Calculated properties

LDA predicts that an ultrathin sheet of ordered Mg₀.₅Zn₀.₅I₂ (space group P2/m, #10) (N = 2 layers) has a theoretical band gap Eg of 1.88 eV. Experiment gives bulk Al2Cu (Al2Cu type, I4/mcm) a band gap of 0 eV (a metal, no gap). optB88-vdW gives the (101) surface of theta-Al2Cu (space group I4/mcm) (9.4 Å film) a theoretical band gap Eg of 0.00 eV. r2SCAN gives the (001) Sn₂Ni₃ surface (space group Pnma, #62) (film thickness 16.4 Å) a theoretical band gap Eg of 0.00 eV. PBEsol predicts that an ultrathin sheet of Bi₆Se₂STe₆ has a theoretical band gap Eg of 0.84 eV.